potassium manganese bromide K$_{4}$MnBr$_{6}$ (space group R$\bar{3}$c, rhombohedral)
functional: HSE06 hybrid DFT
theoretical widest band gap in the vicinity of the Fermi level: 4.500 eV
theoretical gap between the highest occupied and lowest unoccupied levels: 4.500 eV
largest on-site spin moment: 4.674 μ_B